Calculations on Cl trapped at a vacancy of Sc in AlSc (#221) (Cl coordination: 1 Al + 4 Sc, one Al relocated (Al site → Sc site)) with r2SCAN meta-GGA yield a Cl vibrational energy ħω (lowest of three modes, frozen host lattice) of 22 meV, a ħω_2 of Cl in the frozen host (ω1 ≤ ω2 ≤ ω3) of 35 meV and a highest Cl vibrational frequency ħω in the rigid-lattice approximation of 38 meV.
With r2SCAN meta-GGA, we obtain for Cl trapped at a vacancy of C in TaC (#225) (chlorine with 6 Ta and 12 C in its coordination shell) a Cl vibrational energy ħω (lowest of three modes, frozen host lattice) of 39 meV, a ħω_2 of Cl in the frozen host (ω1 ≤ ω2 ≤ ω3) of 39 meV and a highest Cl vibrational frequency ħω in the rigid-lattice approximation of 39 meV.
Calculations on Cl trapped at a vacancy of N in ZrN (#225) (chlorine with 6 Zr and 12 N in its coordination shell) with r2SCAN meta-GGA yield a Cl vibrational energy ħω (lowest of three modes, frozen host lattice) of 42 meV, a ħω_2 of Cl in the frozen host (ω1 ≤ ω2 ≤ ω3) of 42 meV and a highest Cl vibrational frequency ħω in the rigid-lattice approximation of 42 meV.
Calculations on interstitial Cl (Cl_i) in AlIr (#221) (lowest-energy site, Cl coordinated by 2 Al and 2 Ir) with r2SCAN meta-GGA (remark: the real crystal is probably full of vacancies, unlike this ideal one) yield a Cl vibrational energy ħω (lowest of three modes, frozen host lattice) of 46 meV, a ħω_2 of Cl in the frozen host (ω1 ≤ ω2 ≤ ω3) of 56 meV and a highest Cl vibrational frequency ħω in the rigid-lattice approximation of 57 meV.
Calculations on Cl hopping between interstitial positions in Al3Ti (#139) (at the highest saddle for diffusion within the (001) plane, Cl next to 5 Al and 2 Ti, host Al displaced off the lattice sites) with r2SCAN meta-GGA yield a lower vibrational energy ħω of Cl perpendicular to the migration path (host atoms fixed) of 29 meV and an upper local-mode energy ħω_⊥ of chlorine transverse to the path (frozen host) of 29 meV.
Calculations on Cl trapped at a vacancy of Al in AlOs (#221) (Cl coordination: 4 Al + 3 Os, one Os atom shifted from Os site to Al site) with r2SCAN meta-GGA yield a Cl vibrational energy ħω (lowest of three modes, frozen host lattice) of 19 meV, a ħω_2 of Cl in the frozen host (ω1 ≤ ω2 ≤ ω3) of 19 meV and a highest Cl vibrational frequency ħω in the rigid-lattice approximation of 33 meV.
Calculations on Cl trapped at a vacancy of Si in NiSi (#62) (Cl in 6-fold Ni coordination) with r2SCAN meta-GGA yield a Cl vibrational energy ħω (lowest of three modes, frozen host lattice) of 24 meV, a ħω_2 of Cl in the frozen host (ω1 ≤ ω2 ≤ ω3) of 28 meV and a highest Cl vibrational frequency ħω in the rigid-lattice approximation of 31 meV.
Calculations on Cl trapped at a vacancy of Al in Al2Cu (#140) (chlorine with 4 Al and 2 Cu in its coordination shell) with r2SCAN meta-GGA yield a Cl vibrational energy ħω (lowest of three modes, frozen host lattice) of 23 meV, a ħω_2 of Cl in the frozen host (ω1 ≤ ω2 ≤ ω3) of 24 meV and a highest Cl vibrational frequency ħω in the rigid-lattice approximation of 27 meV.
With r2SCAN meta-GGA, we obtain for Cl migration by the interstitial mechanism in Ru (P63/mmc) (at the highest saddle for diffusion in three dimensions, Cl next to 7 Ru) a lower vibrational energy ħω of Cl perpendicular to the migration path (host atoms fixed) of 66 meV and an upper local-mode energy ħω_⊥ of chlorine transverse to the path (frozen host) of 69 meV.
With r2SCAN meta-GGA, we obtain for interstitial Cl in Ta (Im-3m) (most stable site, Cl next to 6 Ta) a Cl vibrational energy ħω (lowest of three modes, frozen host lattice) of 37 meV, a ħω_2 of Cl in the frozen host (ω1 ≤ ω2 ≤ ω3) of 37 meV and a highest Cl vibrational frequency ħω in the rigid-lattice approximation of 65 meV.
With r2SCAN meta-GGA, we obtain for interstitial Cl in Al3Sc (Pm-3m) (most stable site, Cl next to 4 Al and 2 Sc, host Al displaced off the lattice sites) a Cl vibrational energy ħω (lowest of three modes, frozen host lattice) of 16 meV, a ħω_2 of Cl in the frozen host (ω1 ≤ ω2 ≤ ω3) of 26 meV and a highest Cl vibrational frequency ħω in the rigid-lattice approximation of 38 meV.
Calculations on interstitial Cl in Pd (Fm-3m) (most stable site, Cl next to 6 Pd) with r2SCAN meta-GGA (remark: run without spin, though r2SCAN would give the crystal moments) yield a Cl vibrational energy ħω (lowest of three modes, frozen host lattice) of 40 meV, a ħω_2 of Cl in the frozen host (ω1 ≤ ω2 ≤ ω3) of 40 meV and a highest Cl vibrational frequency ħω in the rigid-lattice approximation of 40 meV.
Calculations on Cl trapped at a vacancy of N in TaN (#189) (chlorine with 5 Ta and 4 N in its coordination shell) with r2SCAN meta-GGA yield a Cl vibrational energy ħω (lowest of three modes, frozen host lattice) of 47 meV, a ħω_2 of Cl in the frozen host (ω1 ≤ ω2 ≤ ω3) of 51 meV and a highest Cl vibrational frequency ħω in the rigid-lattice approximation of 57 meV.
Calculations on Cl trapped at a vacancy of Pt in Al2Pt (#225) (Cl in 8-fold Al coordination) with r2SCAN meta-GGA yield a Cl vibrational energy ħω (lowest of three modes, frozen host lattice) of 11 meV, a ħω_2 of Cl in the frozen host (ω1 ≤ ω2 ≤ ω3) of 11 meV and a highest Cl vibrational frequency ħω in the rigid-lattice approximation of 11 meV.